{"formula": "TaSc4N5", "sg": "Immm", "xc": "vdW-DF2", "electronic density of states near the Fermi level (within about 0.4 eV) [states/eV per atom]": 0.218}
{"formula": "HfZr2N", "sg": "Immm", "case": "neutral O interstitial, 36-atom cell", "xc": "r2SCAN meta-GGA", "electronic density of states near the Fermi level (within about 0.4 eV) [states/eV per atom]": 0.503}
{"formula": "rhombohedral Bi", "case": "substitutional Sb, 1 out of 32", "xc": "AM05", "remark": "doubtful", "electronic density of states near the Fermi level (within about 0.4 eV) [states/eV per atom]": 0.195}
{"formula": "Ge4Si11C", "sg": "Cm", "case": "neutral missing Si atom (site 5 of 11), 32-atom supercell", "xc": "DFT (PBEsol)", "electronic density of states near the Fermi level (within about 0.4 eV) [states/eV per atom]": 0.180}
{"formula": "Al4CuRuW2", "sg": "Pmm2", "case": "neutral Cu on the W site (12-fold site), 32-atom supercell", "xc": "DFT (PBEsol)", "electronic density of states near the Fermi level (within about 0.4 eV) [states/eV per atom]": 0.505}
{"formula": "Pd6Y2Sb3", "sg": "P-62m", "xc": "HSE06 hybrid DFT", "electronic density of states near the Fermi level (within about 0.4 eV) [states/eV per atom]": 0.345}
{"formula": "GaNi4Zr", "sg": "F-43m", "case": "Cd at the Ga position, 1 out of 4", "xc": "DFT (PBEsol)", "electronic density of states near the Fermi level (within about 0.4 eV) [states/eV per atom]": 0.798}
{"formula": "Al12NbTi6Ta5", "sg": "I4/mmm", "xc": "r2SCAN meta-GGA", "electronic density of states near the Fermi level (within about 0.4 eV) [states/eV per atom]": 0.613, "E_mix (ref. TiNbAl2 and TaTiAl2, both P4/mmm) [meV per atom]": 1.182}
{"formula": "V4Ta3HfC8", "sg": "Pm", "case": "W at the vanadium position (site 2 of 4), 1 out of 8", "xc": "r2SCAN meta-GGA", "electronic density of states near the Fermi level (within about 0.4 eV) [states/eV per atom]": 0.401}
{"formula": "Heusler SnCo2Mn", "case": "Ga at the Co position, x_Ga = 12.5%", "xc": "DFT (PBEsol)", "electronic density of states near the Fermi level (within about 0.4 eV) [states/eV per atom]": 0.449, "DOS spin polarization near EF [%]": 11.20, "net spin magnetic moment per cell [μ_B]": 20.16, "maximum spin magnetic moment on a single atom [μ_B]": 3.233}
{"formula": "GaBaGe", "sg": "P63/mmc", "case": "La at the Ba position (site 2 of 2), 1 out of 12", "xc": "DFT (PBEsol)", "electronic density of states near the Fermi level (within about 0.4 eV) [states/eV per atom]": 0.438}
{"formula": "CsCl-type CoSi", "case": "In at the Si position, 1 out of 16", "xc": "HSE06 hybrid DFT", "electronic density of states near the Fermi level (within about 0.4 eV) [states/eV per atom]": 0.142, "DOS spin polarization near EF [%]": 14.89, "net spin magnetic moment per cell [μ_B]": 13.47, "maximum spin magnetic moment on a single atom [μ_B]": 1.129}
{"formula": "Sr3Si5", "sg": "P31m", "case": "neutral missing Si atom (8-fold site), 48-atom supercell", "xc": "r2SCAN meta-GGA", "electronic density of states near the Fermi level (within about 0.4 eV) [states/eV per atom]": 0.286}
{"formula": "V5P3", "sg": "P63/mcm", "case": "neutral missing vanadium atom (8-fold site), 32-atom supercell", "xc": "HSE06 hybrid DFT", "electronic density of states near the Fermi level (within about 0.4 eV) [states/eV per atom]": 0.585}
{"formula": "Pb2Ag5O6", "sg": "P-31m", "xc": "DFT-LDA", "electronic density of states near the Fermi level (within about 0.4 eV) [states/eV per atom]": 0.115}
{"formula": "Al12Sr", "sg": "C2/m", "case": "Ge at the Al position (site 3 of 3), 1 out of 24", "xc": "DFT (PBEsol)", "electronic density of states near the Fermi level (within about 0.4 eV) [states/eV per atom]": 0.422}
{"formula": "Al8Cu3Ru", "sg": "C222", "xc": "vdW-DF-cx", "electronic density of states near the Fermi level (within about 0.4 eV) [states/eV per atom]": 0.400}
{"formula": "Nb2HfC3", "sg": "P-3m1", "case": "Ti at the Nb position, 1 out of 8", "xc": "r2SCAN meta-GGA", "electronic density of states near the Fermi level (within about 0.4 eV) [states/eV per atom]": 0.273}
{"formula": "Mo3S3Br", "sg": "R-3", "case": "neutral Br on the Mo site, 28-atom supercell", "xc": "DFT (PBEsol)", "electronic density of states near the Fermi level (within about 0.4 eV) [states/eV per atom]": 0.452}
{"formula": "Pd4PtNb", "sg": "Cmmm", "xc": "r²SCAN+D3(BJ)-ATM", "electronic density of states near the Fermi level (within about 0.4 eV) [states/eV per atom]": 0.653}
{"formula": "Al8AuAgNi2Sr4", "sg": "Cm", "xc": "r2SCAN meta-GGA", "electronic density of states near the Fermi level (within about 0.4 eV) [states/eV per atom]": 0.437, "E_mix (ref. Sr2NiAuAl4 and Sr2NiAgAl4, both Amm2) [meV per atom]": 0.569}
{"formula": "VRu4Ge3", "sg": "I4/mmm", "xc": "DFT-LDA", "electronic density of states near the Fermi level (within about 0.4 eV) [states/eV per atom]": 0.616, "DOS spin polarization near EF [%]": 42.10, "maximum spin magnetic moment on a single atom [μ_B]": 0.745}
{"formula": "Pd2CaGeSi", "sg": "P4/nmm", "xc": "r²SCAN+SOC", "electronic density of states near the Fermi level (within about 0.4 eV) [states/eV per atom]": 0.475}
{"formula": "Ti2Sc2N3", "sg": "P-1", "case": "S at the N position (next to 3 Sc and 3 Ti), 1 out of 15", "xc": "HSE06 hybrid DFT", "electronic density of states near the Fermi level (within about 0.4 eV) [states/eV per atom]": 0.284}
{"formula": "Ag2V3", "sg": "I4/mmm", "case": "Fe at the vanadium position (8-fold site), 1 out of 15", "xc": "DFT (PBEsol)", "electronic density of states near the Fermi level (within about 0.4 eV) [states/eV per atom]": 0.970}
{"formula": "NiAs-type SnPt", "xc": "r2SCAN meta-GGA", "electronic density of states near the Fermi level (within about 0.4 eV) [states/eV per atom]": 0.360}
{"formula": "Y2AuZn", "sg": "Fm-3m", "xc": "DFT (PBEsol)", "electronic density of states near the Fermi level (within about 0.4 eV) [states/eV per atom]": 0.778}
{"formula": "Ni8Pt3Fe3Mn2", "sg": "Pm", "case": "Mo at the Mn position (next to 1 Fe, 1 Mn, 8 Ni and 2 Pt), 1 out of 4", "xc": "r2SCAN meta-GGA", "electronic density of states near the Fermi level (within about 0.4 eV) [states/eV per atom]": 0.688, "DOS spin polarization near EF [%]": -35.78, "net spin magnetic moment per cell [μ_B]": 41.71, "maximum spin magnetic moment on a single atom [μ_B]": 3.877}
{"formula": "Ni2AgIn", "sg": "P-3m1", "xc": "DFT-LDA", "electronic density of states near the Fermi level (within about 0.4 eV) [states/eV per atom]": 0.896}
{"formula": "Sn3ZnPd4La4", "sg": "Pm", "xc": "DFT (PBEsol)", "electronic density of states near the Fermi level (within about 0.4 eV) [states/eV per atom]": 0.626, "Voigt–Reuss–Hill shear modulus [GPa]": 25.32, "E_VRH [GPa]": 69.10, "maximum phonon frequency at Γ (simulation cell) [1/cm]": 176.8, "E_mix (ref. LaPdZn and LaPdSn, both Pnma) [meV per atom]": 10.38, "Poisson's ratio (Hill)": 0.364}
{"formula": "AuRh2Sc5", "sg": "Fmmm", "xc": "DFT (PBEsol)", "electronic density of states near the Fermi level (within about 0.4 eV) [states/eV per atom]": 0.943}
{"formula": "CuIrSc2", "sg": "P4/mmm", "case": "neutral missing Sc atom, 32-atom supercell", "xc": "DFT (PBEsol)", "electronic density of states near the Fermi level (within about 0.4 eV) [states/eV per atom]": 0.576}